{"compound": "amorphous In-Ga-Zn oxide (In:Ga:Zn = 1:3:2)", "system": "H atom (of a hydroxyl; nearest O at 0.967 and 2.35 Å; its O has Zn at 2.03 Å (which has 5 O), In at 2.11 Å (6 O), Zn at 2.23 Å (6 O)) at interstitial H (charge +1; as a hydroxyl; nearest metals Zn at 2.4 Å, In at 2.4 Å, Zn at 2.5 Å, Zn at 2.7 Å and Zn at 2.7 Å)", "method": "LAK on r2SCAN geometries", "remark": "such values missed their lab check, which had only other elements; a learned potential made the glass", "C_Q (e²qQ/h) of ²H [MHz]": 0.298, "EFG asymmetry parameter η": 0.05}
{"compound": "Ru(0001) with one hcp-bound O atom per four top-layer Ru atoms (2×2 periodicity)", "system": "C atom (in C2H6N; bonded to 3 H and N; C-N 1.46 Å) of the adsorbed product of the step Hf(NMe2)4 → Hf(NMe2)3* + NMe2*, coverage 0.99 per nm²", "method": "r2SCAN ΔSCF on r2SCAN+rVV10 geometries", "remark": "its lab check passed, but had no case like this; the product may have lower forms", "C 1s binding energy (referenced to the Fermi level, calibrated to one measured line) [eV]": 285.32}
{"compound": "SiH₂F₂* → SiHF₂* + H* on the Si-terminated NbSi₂(101̄2) surface", "method": "harmonic transition-state theory on rev-vdW-DF2", "remark": "this method missed its lab check on barriers", "log10 of the forward rate constant in s⁻¹ at 200 °C": 12.9, "log10 of the forward rate constant in s⁻¹ at 300 °C": 13.0, "log10 of the forward rate constant in s⁻¹ at 400 °C": 13.0, "log10 k_b (s⁻¹ per site, unit coverages) at 300 °C": 9.9, "log10 of the reactive sticking coefficient at 300 °C": 0.0}
{"compound": "clean (100) facet of TiN", "system": "ordered monolayer of the carboxylic acid C9H18O2 (R-COOH → RCOO* + ½ H2, R = octyl), 3.74 molecules per nm², 1 per cell", "method": "r2SCAN+rVV10 on rev-vdW-DF2 geometries", "remark": "not checked against measurements", "ΔE_rxn per molecule (vs uncoated surface + gas, negative if favourable) [eV]": -3.14, "Φ_bare [eV]": 2.79}
{"compound": "the gas-phase dissociative ionization e⁻ + InCl2(NH2) → InCl(NH2) + Cl⁺ + 2 e⁻", "method": "CCSD(T)//ωB97X-D3(BJ)", "remark": "not checked against measurements", "thermochemical threshold at 0 K [eV]": 16.76}
{"compound": "the gas-phase dissociative ionization e⁻ + TeCl(NMe2) → TeCl⁺ + NMe2 + 2 e⁻", "method": "r2SCAN-D4//ωB97X-D3(BJ)", "remark": "not checked against measurements", "thermochemical threshold at 0 K [eV]": 10.57}
{"compound": "an isolated pair of neutral Si and Pd atoms", "system": "lowest electronic state found, classical scattering by the repulsive part of the potential, by centre-of-mass energy", "method": "scalar-relativistic CCSD(T)", "remark": "not checked against measurements", "σ_m at 100 eV [Å²]": 3.60}
{"compound": "3C-carborundum", "space_group": "F4̄3m", "system": "gallium-on-silicon substitution (Ga_Si), charge -1", "method": "DFT (PBEsol)", "direction-independent on-site spring constant k of gallium [eV/Å²]": 17.9}
{"compound": "Al₀.₆₇Sc₀.₃₃N (wurtzite), Ga content 16.7% of cation sites", "system": "(0001) film at -2% biaxial strain, one quasi-random Al24Sc16Ga8N48 cell", "method": "DFT-LDA", "remark": "not checked against measurements", "basal-plane static dielectric constant at fixed strain": 9.90, "clamped static relative permittivity along the c axis": 12.21}
{"compound": "amorphous SiO₂ surface with an OH density of 4.1 nm⁻²", "system": "reaction [C2H3O2]* + Hf(OiPr)4 → OiPr* + [C2H3O2]Hf(OiPr)3 (Hf(OiPr)4 = tetraisopropoxohafnium) at a full inhibitor layer of acetic acid (bound by AcOH + OH* → C2H3O2* + H2O; 3.4 per nm²), less one molecule per cell,, 1.45 nm² cell", "method": "rev-vdW-DF2//r2SCAN+rVV10", "remark": "not checked against measurements; one patch of a glass that a learned potential made; the slab has a lower form", "reaction energy from the separated reactants to the adsorbed products [eV]": -1.45, "ΔE, separated reactants → separated products [eV]": -0.31}
{"compound": "clean Si(001)-2×1", "system": "reaction SiH2Cl2(g) → SiHCl2* + H* (dissociative adsorption) at facing atoms of two dimer rows (bare Si and bare Si), 2.36 nm² cell", "method": "RPBE//r2SCAN+rVV10", "remark": "not checked against measurements; a state with two lone dangling bonds may have a lower, spin-polarized form", "E_rxn (product vs. separated reactants) [eV]": -1.24}
{"compound": "subsurface interstitial C under the Al/Sc-terminated Al3Sc(111) surface", "system": "1.1 C atoms/nm², most stable site up to 2.15 Å deep", "method": "rev-vdW-DF2", "remark": "this method missed its lab check on pure metals", "reaction energy for CH₄(g) → C(absorbed) + 2 H₂(g) (negative if exothermic) [eV]": 1.34, "ΔE relative to on-surface C [eV]": -0.52}
{"compound": "clean Ru(0001) compared with amorphous HfO₂ with an OH density of 6.7 nm⁻²", "system": "initial uptake of MoO2Cl2 after the inhibitor 3-hexyne (100 Pa; a layer with a one-molecule gap in each cell wherever it stays), precursor at 10 Pa", "method": "transition-state theory on r2SCAN+rVV10 (no better than guessing on published processes)", "remark": "this method missed its lab check on sticking probabilities; first steps on ideal surfaces, not a film's selectivity; one patch of a glass that a learned potential made; this approach missed its lab check on selectivity; uptake on Ru(0001) is rough", "log10 of the Ru(0001)/HfO₂ uptake rate ratio at 250 °C": -0.1, "log10 of the Ru(0001)/HfO₂ uptake rate ratio at 400 °C": -0.4}
{"compound": "amorphous Ga-Zn-O with Ga:Zn = 1:2", "system": "O atom (bonded to 1 Ga and 3 Zn; 3.66 Å from the defect) at interstitial H (charge +1; as a hydroxyl; nearest metals Zn at 2.5 Å, Zn at 2.5 Å, Zn at 2.5 Å, Zn at 2.9 Å and Ga at 2.9 Å)", "method": "r2SCAN meta-GGA", "remark": "not checked against measurements; a learned potential made the glass; without the cell's charged background, about 0.2 eV higher per unit of positive charge; with the core hole its sign may differ", "initial-state chemical shift of the O 1s binding energy from its mean in the defect-free film [eV]": 0.71, "O 1s binding energy shift in the initial-state approximation, relative to the same atom without the defect [eV]": 0.03}
{"compound": "V_N near the interfaces of Si₃N₄ on polar-terminated GaN", "system": "5.1 Å into the amorphous Si3N4 from interface 1, the Ga face, (0001), of GaN against Si3N4, total charge +1, reaction: among the atoms of the N vacancy + H2, a step that breaks Si-N, Si-N and H-H and forms H-Si, N-Si, Si-H, Si-H and Si-N", "method": "r2SCAN meta-GGA", "remark": "one path at one site in one model; a more direct path may be much lower; only H's modes are counted, with one too many at the saddle; not checked against measurements", "ZPE correction to the forward barrier (H) [eV]": -0.009, "ZPE(TS) − ZPE(initial state), D isotope [eV]": -0.007, "ZPE correction to the reverse activation energy (H) [eV]": -0.104, "ΔE_ZPE,rev (D) [eV]": -0.074, "zero-point energy contribution to ΔE of reaction, with hydrogen [eV]": 0.095, "reaction ZPE change, products minus reactants, with D [eV]": 0.067}
{"compound": "Σ19 (331)[1-10] symmetric tilt grain boundary in rock-salt TaC", "method": "r2SCAN meta-GGA", "largest interstitial site radius, taken to the nearest atomic centre rather than the atom's surface [Å]": 2.19}
{"compound": "RuAl", "space_group": "Pm-3m", "system": "Rh on Al's site", "method": "LAK + defect scattering theory", "remark": "not checked against measurements", "residual resistivity increase per at.% of defects, dilute limit [μΩ cm per at.%]": 7.06}
{"compound": "Al₀.₇₅Sc₀.₂₅N (wurtzite), Gd content 4.17% of cation sites", "system": "stress-free, one quasi-random Al34Sc12Gd2N48 cell, uniform polarization reversal through the layered hexagonal structure", "method": "DFT (PBEsol)", "P_s = ΔP/2 along the c axis [μC/cm2]": 112.8}
{"compound": "NH₃ adsorbed on bare TiSi₂(001), Strukturbericht type C54", "system": "coverage 0.64 per nm², intact", "method": "rev-vdW-DF2", "remark": "the thin slab distorts; the surface is metastable, as it has a lower form", "length of the shortest adsorbate-to-surface N-Ti bond [Å]": 2.25}
{"compound": "amorphous In-Zn-O with In:Zn = 1:1", "system": "Zn atom (neighbours O at 1.90, 1.95 and 2.00 Å; H at 1.69 Å; nearest metal In at 3.06 Å; 1.69 Å from the defect) at interstitial H (charge -1; as H on metal; nearest metals Zn at 1.7 Å, In at 1.8 Å, Zn at 2.5 Å, In at 2.8 Å and Zn at 3.3 Å)", "method": "HSE06 ΔSCF on r2SCAN geometries", "remark": "not checked against measurements; a learned potential made the glass; usually not the lowest form at this charge; without the cell's charged background, about 0.2 eV higher per unit of positive charge", "ΔBE(Zn 2p) relative to the Zn mean in the defect-free film [eV]": -0.15}
{"compound": "gaseous SiH(NH2)", "system": "name: amidohydridosilicon", "method": "PBE0-D3(BJ)//ωB97X-D3(BJ)", "remark": "not checked against measurements; more diffuse functions might bind the anion more; the ion is at best metastable", "electron affinity E(optimized neutral) − E(optimized anion) [eV]": 0.07, "anion vertical detachment energy [eV]": 0.28}
{"compound": "the reaction CH3CNCH2* → CH2CNCH2* + H* on Al-terminated θ-CuAl2(001)", "method": "harmonic transition-state theory on rev-vdW-DF2", "remark": "this method missed its lab check on barriers", "log10 of the forward rate constant in s⁻¹ at 200 °C": 2.2, "log10 of the forward rate constant in s⁻¹ at 300 °C": 4.0, "log10 of the forward rate constant in s⁻¹ at 400 °C": 5.3}
{"compound": "polar orthorhombic (Pca21) Hf0.5Zr0.5O2 with Al on 12.5% of the cation sites and Nb on 12.5% of the cation sites", "system": "stress-free, one quasi-random Hf12Zr12Al4Nb4O64 cell, uniform polarization reversal with the polar and spacer layers swapping roles", "method": "r2SCAN+rVV10", "mean distance moved by the anions relative to the cations [Å]": 0.401, "average dynamical charge per anion along the switching path [e]": -1.94}
{"compound": "interstitial H in amorphous In-Ga-O with an In/Ga atomic ratio of 1/2", "system": "180-atom sample no. 3, Fermi level at the conduction band minimum, against ½H2", "method": "HISS", "remark": "a learned potential made the glass; not checked against measurements", "formation energy of the most favorable site in the +1 charge state [eV]": -0.41, "formation energy at the most stable site in charge state -1 (hydride only at charge -1) [eV]": 0.32, "energy of formation at the most favourable site as a hydroxyl group with two neighbouring trapped electrons (charge -1) [eV]": 0.09}
{"compound": "HfZrO4", "space_group": "Pc", "system": "F migration by the interstitial mechanism, an ordered alloy, path: the lowest for long-range travel along one line, charge -1", "method": "r2SCAN meta-GGA", "remark": "a rival form or path lies close; not checked against measurements", "activation energy for migration under hydrostatic strain, volume change -1.5% [eV]": 0.842, "activation energy for migration under hydrostatic strain, volume change +1.5% [eV]": 0.847, "diffusion barrier at -2% equibiaxial strain in the (001) plane [eV]": 0.673, "diffusion barrier at +2% equibiaxial strain in the (001) plane [eV]": 1.019, "diffusion barrier under uniaxial [100] loading, strain -1% [eV]": 0.836, "diffusion barrier under uniaxial [100] loading, strain +1% [eV]": 0.863}
{"compound": "amorphous mixed oxide of indium, gallium and zinc in the atomic proportions 2:1:1", "system": "In atom (bonded to 5 O; 3.41 Å from the defect) at interstitial H (charge -1; as H on metal; nearest metals In at 1.7 Å, Zn at 2.3 Å, Ga at 3.0 Å, In at 3.4 Å and In at 3.4 Å)", "method": "LAK on r2SCAN geometries", "remark": "such values missed their lab check, which had only other elements; a learned potential made the glass; usually not the lowest form at this charge; the sign means little, as η is near 1", "¹¹⁵In quadrupolar coupling constant C_Q [MHz]": -92}
{"compound": "ZnInGaO₄ (IGZO)", "space_group": "R3m", "system": "hydrogen interstitial defect (Hᵢ)", "method": "r2SCAN meta-GGA", "hydrogen Bader net charge at a total defect charge of +1 [e]": 0.57}
{"compound": "aqueous-phase reaction SiH₂(OH)-Si(SiH₃)₂GeH₃ + HF₂⁻ (Si–Si cleavage, SiGe cluster model)", "system": "3 further explicit waters, etchant at 1 mol/L, an alternative to the lowest path found, associative path", "method": "ωB97M-V/SMD//B3LYP-D4", "remark": "this method missed its lab check; rough, as a constrained structure stands in for a saddle", "Gibbs free energy barrier at 25 °C (largest rise from the reactants or any preceding minimum) [kJ mol⁻¹]": 80.4}
{"compound": "corundum (aluminum(III) oxide)", "system": "carbon–carbon defect pair (C_Al–C_Al), charge +2, atom: C with 3 O at 1.27 to 1.32 Å, part of the defect", "method": "PBEsol ΔSCF on r2SCAN geometries", "remark": "such values missed their lab check; less sure, as charge may have moved towards the hole", "C 1s XPS chemical shift vs. C on the Al site (q = +1) [eV]": 0.12}
{"compound": "amorphous mixed oxide of indium, gallium and zinc in the atomic proportions 2:2:1", "system": "Ga atom (bonded to 4 O; 3.45 Å from the defect) at interstitial H (charge -1; as a hydroxyl; nearest metals Ga at 2.4 Å, In at 2.6 Å, In at 2.7 Å, In at 3.2 Å and In at 3.2 Å)", "method": "r2SCAN meta-GGA", "remark": "such values missed their lab check; a learned potential made the glass; metals trap two of the electrons, and in HSE06 such forms are almost never as stable as charge +1; includes a lasting rearrangement of the glass", "nuclear quadrupole coupling constant C_Q of ⁷¹Ga [MHz]": -17.8, "EFG asymmetry parameter η": 0.64}
{"compound": "[MoCl₃(H₂O)₃](aq)", "system": "octahedral, quartet", "method": "ωB97M-V/SMD//B3LYP-D4 with no outer waters", "net atomic charge of molybdenum from intrinsic atomic orbitals [e]": 1.22, "mean IAO partial charge on the Cl ligands [e]": -0.58, "average IAO charge per water ligand [e]": 0.18, "IAO charge on the most positive H [e]": 0.442, "spin population on Mo": 2.82}
{"compound": "gas-phase NH₂⁺ formation via e⁻ + BH(NH₂) → BH + NH₂⁺ + 2e⁻", "method": "PBE0-D3(BJ)//ωB97X-D3(BJ)", "remark": "not checked against measurements", "thermochemical threshold at 0 K [eV]": 16.43}